First-principles data

CH4 on amorphous SiO2 with 4.1 Si-CH3 groups/nm², molecularly adsorbed at 0.69 per nm² by r2SCAN+rVV10 (remark: one small patch, and a learned potential made the glass) => shortest nonbonded H···O distance between adsorbate H and surface O 2.81 Å, largest change in d(C–H) from the free to the adsorbed molecule 0.002 Å